[rev-vdW-DF2//r²SCAN+rVV10] a-InGaZnO4 with a surface OH coverage of 6.9 per nm², reaction OH* + aniline → NHPh* + H2O, slab cell with a surface area of 1.16 nm² (remark: not checked against measurements; one patch of a glass that a learned potential made; other bonds change too; the slab has a lower form): ΔE_rxn (separated reactants → separated products) = 0.36 eV, energy of desorption of the volatile product = 0.91 eV
[DD-PBE0] substitutional Cl on the O site in amorphous Ga-Zn-O (Ga:Zn = 1:2), oxygen position formerly bound to one gallium (1.89 Å) and three zinc atoms (1.96, 2.01, 2.02 Å) (remark: a learned potential made the glass; not checked against measurements; one site in one model): energy of reaction of ½Cl2 with the oxygen vacancy of charge 0 to give a filled site of charge +1 (Fermi level at the bottom of the conduction band, negative if energetically favourable) = -1.45 eV, energy of reaction of ½Cl2 with the oxygen vacancy of charge +2 to give a filled site of charge +1 (Fermi level at the bottom of the conduction band, negative if energetically favourable) = -2.98 eV
[DFT (r2SCAN)] TiAl3-type Pd3Ta, crystal structure from r2SCAN: Sharvin conductance per unit area through the (001) plane = 0.449 ×10¹⁵ S/m², Sharvin conductance per unit area through the (100) plane = 0.505 ×10¹⁵ S/m², Sharvin conductance per unit area through the (110) plane = 0.545 ×10¹⁵ S/m², Sharvin conductance per unit area through the (101) plane = 0.492 ×10¹⁵ S/m², Sharvin conductance per unit area through the (111) plane = 0.533 ×10¹⁵ S/m²
[PBEsol on HSE06 geometries] β-silicon nitride, gold interstitial defect, charge 0, spin 1/2, about C3h symmetry, nucleus: Si with 4 N at 1.73 to 1.77 Å, 2.7 Å from the atom with the most spin, mean of 3 alike (remark: the isotropic part lacks core polarization): ²⁹Si a_iso = 1.59 MHz, silicon-29 dipolar hyperfine coupling constant (A∥ − A_iso)/2 = -0.64 MHz
[transition-state theory on r²SCAN+rVV10] W(110) with a terrace F density of 0.9 per nm², etch step *WF + *F → WF2(g) (the W is an adatom, and takes F from the terrace), A = 1.13 nm² per surface cell (remark: not checked against measurements; the products lie above the transition state): log10 of the rate constant of the barrier-crossing step at 25 °C, with k in s⁻¹ = 3.1, log10 of the rate constant of the barrier-crossing step at 250 °C, with k in s⁻¹ = 7.2, log10 of the rate constant of the barrier-crossing step at 600 °C, with k in s⁻¹ = 9.4
[rev-vdW-DF2] Ti(CH3NCH2)(N(CH3)2)3 adsorbed on Si-terminated C54-TiSi2(111): minimum adsorbate–surface Ti–Si distance = 2.89 Å, shortest adsorbate-surface Ti-Ti bond length = 3.08 Å, minimum adsorbate–surface C–Si distance = 2.01 Å, minimum adsorbate–surface N–Si distance = 1.86 Å, maximum Ti–N bond distance in the adsorbate = 2.31 Å, maximum C–N bond distance in the adsorbate = 1.48 Å
[rev-vdW-DF2] adsorbed CH2CCHC on Ru(10-11) (remark: this method missed its lab check): energy of formation from CH4(g) and H2(g) = 2.97 eV
[PBEsol ΔSCF on r²SCAN+rVV10 geometries] unpassivated silicon (100) in the p(2×2) tilted-dimer structure, I atom (in H2ISi; bonded to Si, and to Si of the surface) of reacted SiH2I2 (split into H2ISi (on Si) and I (on Si)), 0.85 nm⁻² coverage (remark: not checked against measurements; other products may be lower): I 3d5/2 binding energy minus that of I bonded to Si in gaseous SiH2I2 = -0.95 eV
[DFT (r2SCAN)] amorphous 3:1:2 indium-gallium-zinc oxide, Zn atom (bonded to 4 O; 3.54 Å from the defect) at an O vacancy holding one H (charge +1; as H on metal; the missing O was bonded to 2 In, 1 Ga and 1 Zn; nearest metals Zn at 2.0 Å, In at 2.1 Å, Ga at 2.3 Å, In at 2.5 Å and Zn at 3.2 Å) (remark: such values missed their lab check; a learned potential made the glass): ⁶⁷Zn C_Q = 24.4 MHz, ηQ = 0.86
[r²SCAN+rVV10] adsorbed Rh cluster of 3 atoms on alpha-cristobalite SiO2 (101) having 4.9 Si-CH3 terminations per nm², putative global minimum, unreacted with the surface (remark: this method missed its lab check; rests on an intact structure that is metastable against reacting with the surface): formation energy per atom relative to the bulk metal = 3.45 eV, binding energy per atom relative to free atoms (positive = bound) = 2.34 eV
[rev-vdW-DF2] hydroxylated α-Al2O3(0001) with a bridging OH density of 15.3 nm⁻², band of the antisymmetric Si-C stretch of CH3 bonded to Si (mixed with the rock of CH3 bonded to Si; 2 modes per cell) at the reacting site after the step O-H* + SiMe3(NMe2) → O-SiMe3* + HNMe2, A_cell = 1.4 nm² (remark: the product may have lower forms): avg. bond length (stretching bonds) = 1.890 Å
[r²SCAN+rVV10] p(2×1)-O/Mo(110) (0.5 ML, threefold hollow), N atom (in C2H6N; bonded to 2 C, and to 2 Mo of the surface) of reacted Hf(NMe2)4 (split into C6H18HfN3 (on Mo and O) and C2H6N (on Mo)), 0.89 nm⁻² coverage (remark: other products may be lower): shortest N–C bond = 1.46 Å, maximum bond distance r_max(N–C) = 1.47 Å, distance from N to the nearest surface Mo atom = 2.14 Å, d_max(N–Mo) to the surface = 2.21 Å, z − z(top heavy atom of the adsorbate-free surface) = 0.7 Å